DFT results

| Formula | Case | Theory | Remark | Change in adsorption energy relative to the clean surface (positive = weaker binding) [eV] |
|---|---|---|---|---|
| HCOOH/Rh(211) with 1.7 acac nm⁻² preadsorbed | 1.78 nm² cell, acac: acetylacetonate | r2SCAN+rVV10//rev-vdW-DF2 | the same calculation in rev-vdW-DF2 missed its lab check on clean surfaces; the slab's lower magnetic state isn't used; the clean surface's cell may differ in width | 0.05 |
| MoH2(EtCp)2 adsorbed on Mo(110) precovered with 1.7 (EtCp) per nm² | 1.75 nm² cell | r2SCAN+rVV10//rev-vdW-DF2 | the same calculation in rev-vdW-DF2 missed its lab check on clean surfaces; an adsorbate's ring lies on the surface, and has nearly left its metal; it may split as it lands | 0.82 |
| Al(C2H5)3 adsorbed on Al-terminated θ-CuAl2(001) precovered with 6.2 I per nm² | 1.46 nm² cell | rev-vdW-DF2 | this method missed its lab check on clean surfaces; it binds differently on the clean surface | 0.58 |
| SiH₃SiH₂ adsorbed on the Ru/Si-terminated (110) facet of RuSi with CsCl-type structure at an Cl precoverage of 7.2 per nm² | 0.97 nm² cell | r2SCAN+rVV10//rev-vdW-DF2 | the same calculation in rev-vdW-DF2 missed its lab check on clean surfaces; the surface itself rearranges; an adsorbate has partly split; a bond is so stretched that an adsorbate may be little more than its pieces; an adsorbed state may be short-lived; the clean surface was searched harder than the layer | 1.31 |
| SiH3CH3 adsorbed on Ni/Si-terminated NiSi(111) precovered with 0.6 iPr-dad per nm² | 1.54 nm² cell, iPr-dad: 1,4-diisopropyl-1,4-diazabutadiene | optB88-vdW//rev-vdW-DF2 | the same calculation in rev-vdW-DF2 missed its lab check on clean surfaces; an adsorbed state may be short-lived; the clean surface's cell may differ in width | -0.04 |
| adsorbed HI on Ru(0001) bearing 1.3 preadsorbed 2,3-dimethylbutadiene (dmbd) molecules per nm² | 1.59 nm² cell, dmbd: 2,3-dimethylbutadiene | rev-vdW-DF2 | this method missed its lab check on clean surfaces; an adsorbed state may be short-lived; the clean surface's cell may differ in width | 0.05 |
| SiH2I adsorbed on Si-terminated NbSi2(10-12) precovered with 7.8 CH3 per nm² | 1.53 nm² cell | optB88-vdW//rev-vdW-DF2 | the same calculation in rev-vdW-DF2 missed its lab check on clean surfaces; the surface itself rearranges; an adsorbed state may be short-lived; a bond is so stretched that an adsorbate may be little more than its pieces; may include a further rebuilding of the surface; the clean surface was searched harder than the layer | 0.95 |
| HI adsorbed on the F-precovered (14.5 nm⁻²), Si-terminated (112) surface of tetragonal WSi₂ | 1.24 nm² cell | optB88-vdW//rev-vdW-DF2 | the same calculation in rev-vdW-DF2 missed its lab check on clean surfaces; the surface itself rearranges; the layer rearranges into a lower form than its reference; an adsorbed state may be short-lived; the layer has a lower arrangement that the search missed; may include a further rebuilding of the surface | 0.05 |
| CH₃CH₂OH* on Ir(111) bearing 2.5 pre-adsorbed N,N′-dimethylacetamidinate (Me-amd) ligands per nm² | 1.61 nm² cell, Me-amd: N,N'-dimethylacetamidinate | r2SCAN+rVV10//rev-vdW-DF2 | the same calculation in rev-vdW-DF2 missed its lab check on clean surfaces; the clean surface's cell may differ in width; it binds differently on the clean surface | 0.11 |
| C₂H₅-precovered (5.0 nm⁻²), Al-terminated Al₃Ta(110) with adsorbed TaBr₅ | 1.4 nm² cell | RPBE//rev-vdW-DF2 | the same calculation in rev-vdW-DF2 missed its lab check on clean surfaces; it binds differently on the clean surface | 1.30 |
| Co(Me-amd)2 adsorbed on Co/Si-terminated CoSi(100) precovered with 6.4 Cl per nm² | 1.56 nm² cell, Me-amd: N,N'-dimethylacetamidinate | optB88-vdW//rev-vdW-DF2 | the same calculation in rev-vdW-DF2 missed its lab check on clean surfaces | 2.01 |
| CH₃(ads) on TiSi₂(111) (C54 phase, Si-terminated, precovered with C₆H₆ at 1.7 × 10¹⁴ cm⁻²) | 1.82 nm² cell | optB88-vdW//rev-vdW-DF2 | the same calculation in rev-vdW-DF2 missed its lab check on clean surfaces; the clean surface's cell may differ in width | 0.00 |